Computed values

According to r2SCANh, Sn2ZrBaO6 [P4mm] has a calculated minimum vertical band gap of 4.167 eV.
At the DFT-LDA level, Ir5Ta [C2/m] shows a lowest zone-centre optic mode frequency (negative when imaginary) of 122.9 cm⁻¹.